Calculated properties

1. Ti2W2Cu3 in P3m1, on the lattice of Ta2Ti2Cu3: r²SCAN average DOS within approximately ±0.2 eV of the Fermi level 0.847 states/eV per atom
2. Ni5Fe in Cmmm, No. 65: LDA average DOS within approximately ±0.2 eV of the Fermi level 1.000 states/eV per atom, DOS spin polarization near EF -66.41 %, largest single-site spin moment (m_max) 2.659 Bohr magnetons
3. HfTaSnTe6 in P3m1, -3% uniaxial strain along [1-100]: r²SCAN+D3(BJ) average DOS within approximately ±0.2 eV of the Fermi level 0.440 states/eV per atom, strain-induced change in total energy 5.965 meV per atom, tension-positive uniaxial stress -2.142 GPa
4. In2Cu2AgAu2 in C2/m, No. 12: LDA average DOS within approximately ±0.2 eV of the Fermi level 0.262 states/eV per atom
5. Bi2SnCd in Pmmn, No. 59: OFR2 average DOS within approximately ±0.2 eV of the Fermi level 0.489 states/eV per atom
6. ordered SrAgP0.5Sb0.5 in P-6m2, No. 187, biaxial ε∥ = +4.5%, (10-10) plane: BEEF-vdW average DOS within approximately ±0.2 eV of the Fermi level 0.053 states/eV per atom
7. B2 PbTe, under 1.5 GPa: r²SCAN+SOC average DOS within approximately ±0.2 eV of the Fermi level 0.653 states/eV per atom, average vF 5.437 10⁵ m/s
8. Ba2Sr2Zn in I4/mmm, +1.5% uniaxial strain along [100]: OFR2 average DOS within approximately ±0.2 eV of the Fermi level 1.248 states/eV per atom
9. Au3Si in Pm-3m, No. 221: r²SCAN+SOC average DOS within approximately ±0.2 eV of the Fermi level 0.352 states/eV per atom
10. Cu7Pd3 in C2/m, No. 12, +1.2% uniaxial strain parallel to [001]: HSE average DOS within approximately ±0.2 eV of the Fermi level 0.207 states/eV per atom, strain-induced change in total energy 0.996 meV per atom, tension-positive uniaxial stress 1.948 GPa
11. CoTi3Hf3Sb2 in P-62m, No. 189, cell parameters taken from Hf3Zr3CoSb2: LDA average DOS within approximately ±0.2 eV of the Fermi level 0.872 states/eV per atom
12. Al2NiPt in Fm-3m, No. 225: HSE03 average DOS within approximately ±0.2 eV of the Fermi level 0.289 states/eV per atom, average vF 10.47 10⁵ m/s
13. NiCo2IrSi4 in Pmmm, No. 47: r²SCAN average DOS within approximately ±0.2 eV of the Fermi level 0.452 states/eV per atom
14. ordered Zr0.5Ti0.5N in C2/m, No. 12, -1.5% uniaxial strain parallel to [100]: MS2 average DOS within approximately ±0.2 eV of the Fermi level 0.389 states/eV per atom
15. Cr3BaO4 in Cmmm, No. 65, cell parameters taken from BaMn3O4: GGA-PBEsol average DOS within approximately ±0.2 eV of the Fermi level 0.741 states/eV per atom, DOS spin polarization near EF 61.54 %, largest single-site spin moment (m_max) 3.120 Bohr magnetons
16. ordered Mg0.5Zn0.5Pd in Fm-3m, No. 225: LDA average DOS within approximately ±0.2 eV of the Fermi level 0.406 states/eV per atom, average vF 7.325 10⁵ m/s
17. ordered Sr0.5Ca0.5IrAl3 in Amm2, No. 38: GGA-PBEsol average DOS within approximately ±0.2 eV of the Fermi level 0.519 states/eV per atom
18. ZrMnPt2 in P4/mmm: GGA-PBEsol average DOS within approximately ±0.2 eV of the Fermi level 0.565 states/eV per atom, average vF 4.011 10⁵ m/s, DOS spin polarization near EF -80.68 %, GH 99.28 GPa, Hill Young's modulus EH 257.1 GPa, elastic modulus C11 293.3 GPa
19. TaRh in Pm-3m: r²SCAN average DOS within approximately ±0.2 eV of the Fermi level 1.351 states/eV per atom, average vF 4.505 10⁵ m/s
20. Cu2Ta in I4/mmm, No. 139: GGA-PBEsol average DOS within approximately ±0.2 eV of the Fermi level 0.782 states/eV per atom, average vF 5.480 10⁵ m/s, GH 56.29 GPa, Hill Young's modulus EH 153.2 GPa, elastic modulus C11 232.7 GPa, elastic modulus C12 160.6 GPa
21. CuZn2Y2 in C2/m, No. 12: r²SCAN-L average DOS within approximately ±0.2 eV of the Fermi level 0.730 states/eV per atom
22. In8Ag in I4/mmm, No. 139, under 2 GPa: BLYP average DOS within approximately ±0.2 eV of the Fermi level 0.440 states/eV per atom
23. Pt2PdSb2 in R-3m, No. 166, -2% uniaxial strain parallel to [11-20]: r²SCAN average DOS within approximately ±0.2 eV of the Fermi level 0.355 states/eV per atom, strain-induced change in total energy 1.646 meV per atom, tension-positive uniaxial stress -1.371 GPa
24. LaAl2Si2 in P4/mmm, No. 123: HSE12s (remark: doubtful) average DOS within approximately ±0.2 eV of the Fermi level 0.370 states/eV per atom